| crystal | system | theory | remark | result |
|---|---|---|---|---|
| solid W(C16H20)H2 (C16H20 has SMILES CC(C)(c1ccc[cH-]1)C(C)(C)c1ccc[cH-]1) | molecular crystal, space group C2/c, 4 formula units per primitive cell, hypothetical packing copied from the Mo analogue | rev-vdW-DF2 | this method missed its lab check on differences between like compounds; this functional's sublimation energies depend on the pseudopotentials | magnitude of the static lattice energy (vibrations neglected) 124.5 kJ mol⁻¹; sublimation enthalpy at 298 K, estimated as the static lattice energy magnitude minus 2RT 119.5 kJ mol⁻¹; negative of the intermolecular lattice energy 126.5 kJ mol⁻¹; monomer relaxation energy E(optimized) − E(crystal geometry) -2.0 kJ mol⁻¹ |
| solid Hf(C6H7N2)2(NMe2)2 (C6H7N2 has SMILES CN=c1cccc[n-]1) | molecular crystal, space group Fdd2, 2 formula units per primitive cell, hypothetical packing copied from the Ti analogue | PBE0-D4//rev-vdW-DF2 | the same calculation in rev-vdW-DF2 missed its lab check on differences between like compounds | magnitude of the static lattice energy (vibrations neglected) 113.1 kJ mol⁻¹; sublimation enthalpy at 298 K, estimated as the static lattice energy magnitude minus 2RT 108.2 kJ mol⁻¹; static sublimation energy (D4 dispersion term only) 134.2 kJ mol⁻¹ |
| solid Pd(C8H8F6NO2)2 (C8H8F6NO2 has SMILES COCCN=C(C=C([O-])C(F)(F)F)C(F)(F)F) | molecular crystal, space group P-1, 2 formula units per primitive cell, an ordered model of a disordered crystal | r²SCAN+rVV10//rev-vdW-DF2 | the same calculation in rev-vdW-DF2 missed its lab check on differences between like compounds | magnitude of the static lattice energy (vibrations neglected) 165.2 kJ mol⁻¹; sublimation enthalpy at 298 K, estimated as the static lattice energy magnitude minus 2RT 160.3 kJ mol⁻¹ |
| solid Ti(C5Me5)(C3H3N2)3 (C3H3N2 has SMILES c1cn[n-]c1) | molecular crystal, space group C2/c, 4 formula units per primitive cell | PBE0-D4//rev-vdW-DF2 | the same calculation in rev-vdW-DF2 missed its lab check on differences between like compounds | magnitude of the static lattice energy (vibrations neglected) 127.5 kJ mol⁻¹; sublimation enthalpy at 298 K, estimated as the static lattice energy magnitude minus 2RT 122.6 kJ mol⁻¹; static sublimation energy (D4 dispersion term only) 135.8 kJ mol⁻¹ |